crystal  symmetry  case  functional  remark  result  experimental value
Tl3CuF6  C2/m  -  DFT-r2SCAN  -  theoretical density 7.67 g/cc; ΔE vs. competing phases 51 meV atom⁻¹; cohesive energy E_c 3.44 eV/atom  -
Cr2VO5  Cc, No. 9  -  DFT-r2SCAN  -  theoretical density 4.90 g/cc; cohesive energy E_c 5.72 eV/atom  -
Li4Ru5Ge3  P3m1  -  DFT-r2SCAN  the magnetic order is undecided  net magnetization 0.00 μB per atom  -
RbTlBi2O4  C2  -  DFT-HSE06  -  net magnetization 0.00 μB per atom  -
RhSbO4  I4_1md, No. 109  -  DFT-PBE  -  ΔE_f -1.07 eV/atom  -
SrAu2Ge2  I4/mmm, No. 139  -  DFT-r2SCAN  -  theoretical density 9.71 g/cc; ΔE vs. competing phases -17 meV atom⁻¹; cohesive energy E_c 3.79 eV/atom; electronic DOS g(E_F) 0.30 per eV per atom  density 9.89 g/cm³ (ThCr2Si2 type, X-ray density, X-ray diffraction)
LiBiF4  I41/a  gap: HSE06, wavelength: 589, thickness: 500  an independent-particle absorption spectrum (r²SCAN, shifted to HSE06's gap)  -  calculated absorption onset relative to the band gap 0.26 eV; variation of the optical absorption onset with polarisation 0.09 eV; α at λ = 589 nm 0.00 per μm; theoretical maximum solar cell efficiency for a film 500 nm thick 0.0 %; real refractive index (589 nm) 1.71; double refraction for 589 nm light 0.021  -
LiMnTe2  Pnnm, No. 58  -  DFT-r2SCAN  -  ΔE_f -0.72 eV/atom  -